Computed values

Crystal	System	Functional	Remark	Result
Mg substituting for Nb in amorphous NbN	arithmetic mean over sites	RPBE on r2SCAN geometries	not checked against measurements; a learned potential made the glass; only 2 sites gave a value; sites were chosen for an easy hop of the host's atom	binding energy to a neighbouring Nb vacancy (positive if they attract) 0.08 eV; barrier to hop into a neighbouring Nb vacancy 0.74 eV; activation energy of the vacancy hop relative to Nb's own (barrier difference less binding) -1.52 eV
Hf substituting for Nb in amorphous Ni60Nb40	arithmetic mean over sites	r²SCAN	not checked against measurements; a learned potential made the glass; only 2 sites gave a value; sites were chosen for an easy hop of the host's atom	binding energy to a neighbouring Nb vacancy (positive if they attract) 0.12 eV; barrier to hop into a neighbouring Nb vacancy 0.47 eV